Computed values

We ran r2SCAN on Zn interstitial at the Ga-core 30° Shockley partial dislocation in GaP (gallium phosphide) (F-43m) (Burgers vector 1/6⟨112⟩, line along ⟨110⟩, glide plane (111), core structure: glide set, with its core atoms paired along the line, one defect per 15.4 Å of line) and found that its nearest-neighbor distance of Zn in bulk, q = +2 is 2.40 Å and its net charge on the zinc atom from Löwdin population analysis, for the bulk defect with total charge +2 is 1.44 e.
When Zn replacing Ga at a screw-type threading dislocation with a c-type Burgers vector in GaN (gallium nitride) (P6₃mc) (b = [0001], line direction [0001], lowest-energy core found, one defect every 10.4 Å along the line) is calculated with r2SCAN, the d_NN(Zn) at the dislocation core, q = +1 is 1.87 Å, the net atomic charge of Zn at the dislocation core from Löwdin population analysis, charge state +1 is 1.46 e, the distance from the dislocation core center to the most stable site, q = +1 is 1.1 Å and the excess Voronoi volume, in the undecorated dislocation core, of the lowest-energy site for defect charge +1 is 9.0 %.